DFT results

compound & symmetry & case & functional & remark & surface energy per unit area [J m-2] \\
\hline
IrPd2Te6 & P-31m & (10-10) surface plane, 12.3 Å thick film & r2SCAN meta-GGA & - & 0.64 \\
Fe3Pt2Ni & P4/mmm & (110) surface plane, 7.5 Å thick film & EAM (force field) & - & 2.40 \\
Ag2MnCr2S6 & C2/m & (010) surface plane, 10.2 Å thick film & HSE06 hybrid DFT & - & 0.61 \\
In3PSb2 & P-3m1 & (11-20) surface plane, 8.0 Å thick film & MS-B86bl & doubtful: it includes the strain energy of another functional's geometry & 0.41 \\
Ti3Ru & Fm-3m & (110) surface, 8.8 Å film & r2SCAN meta-GGA & - & 2.08 \\
NbRh2Al3 & P4/mmm & (110) surface, 8.3 Å film & PET-OMat-S (machine-learned potential) & - & 1.71 \\
Ta2VO6 & P-31m & (11-20) surface plane, 7.7 Å thick film & PET-OMat-S (machine-learned potential) & - & 1.27 \\
SrNiGe3 & I4mm & (100) surface plane, 6.5 Å thick film & rev-vdW-DF2 & doubtful: it includes the strain energy of another functional's geometry & 0.94 \\
Pt3Pd2Zn4 & P-3m1 & (0001) surface plane, 8.0 Å thick film & BLYP & doubtful: it includes the strain energy of another functional's geometry & 1.04 \\
Ni2As & Fm-3m & (111) surface plane, 9.3 Å thick film & DFT-LDA & doubtful: it includes the strain energy of another functional's geometry & 1.03 \\
ScZrN2 & R-3m & (11-20) surface plane, 8.0 Å thick film & DFT (PBEsol) & - & 2.97 \\
Sc3MnC3 & Cmcm & (001) surface plane, 9.3 Å thick film & HSE06 hybrid DFT & doubtful: it includes the strain energy of another functional's geometry & 1.45 \\
Cu2ZnSiSSe3 & Cm & (010) surface plane, 15.4 Å thick film & DFT-LDA & doubtful: it includes the strain energy of another functional's geometry & 0.70 \\
Pt2GeSi2 & P21/m & (100) surface plane, 11.9 Å thick film & DFT (PBEsol) & - & 1.08 \\
BaAg2Al2 & P4/nmm & (100) surface plane, 4.6 Å thick film & PET-OMat-S (machine-learned potential) & - & 0.60 \\
epsilon-dititanium nitride & P42/mnm & (110) surface plane, 6.9 Å thick film & r2SCAN meta-GGA & - & 2.61 \\
Au4Ag4Sn & I4/mmm & (110) surface plane, 18.9 Å thick film & OFR2 & doubtful: it includes the strain energy of another functional's geometry & 1.16 \\
V5Ir & Cmmm & (010) surface plane, 12.5 Å thick film & PET-OMat-S (machine-learned potential) & - & 3.03 \\
AcZnPO & P4/nmm & (100) surface, 18.3 Å film & SevenNet-l3i5 (machine-learned potential) & - & 0.80 \\
Zr2Ti2C3 & C2/m & (001) surface, 15.8 Å film & DFT (PBEsol) & - & 2.18 \\
Ca4AuSnN2 & Amm2 & (010) surface plane, 7.0 Å thick film & r²SCAN+SOC & doubtful: it includes the strain energy of another functional's geometry & 1.06 \\
ZrNbGa & I4/mmm & (100) surface plane, 7.6 Å thick film & r2SCAN meta-GGA & - & 2.22 \\
Sc2Cu2In & P4/mbm & (100) surface plane, 14.3 Å thick film & HSE06 hybrid DFT & doubtful: it includes the strain energy of another functional's geometry & 1.50 \\
Y3CoTe & P21/m & (110) surface plane, 3.5 Å thick film & HSE06 hybrid DFT & doubtful: it includes the strain energy of another functional's geometry & 0.94 \\
Mg5Zn4Al4 & I4/m & (101) surface, 3.8 Å film & SOGGA & doubtful: it includes the strain energy of another functional's geometry & 1.10 \\
ZrTi2C3 & I4/mmm & (110) surface, 8.9 Å film & r2SCAN meta-GGA & - & 1.61 \\
Y5Au4Al & P4/mmm & (101) surface plane, 3.5 Å thick film & HSE06 hybrid DFT & doubtful: it includes the strain energy of another functional's geometry & 1.37 \\
La5PSb4 & I4/mmm & (100) surface, 9.0 Å film & PET-MAD-S 1.6 (machine-learned potential) & - & 0.98 \\
Fr2TaOCl5 & I4mm & (100) surface plane, 7.1 Å thick film & r²SCAN+D3(BJ)-ATM & doubtful: it includes the strain energy of another functional's geometry & 0.14 \\
Pd5Al2 & C2/c & (001) surface plane, 10.7 Å thick film & r²SCAN+SOC & doubtful: it includes the strain energy of another functional's geometry & 1.69 \\
NbCoAs & Pnma & (010) surface plane, 7.4 Å thick film & DFT (PBEsol) & - & 2.33 \\
CsKNa2Te2 & P-3m1 & (11-20) surface plane, 10.7 Å thick film & r2SCAN meta-GGA & - & 0.31 \\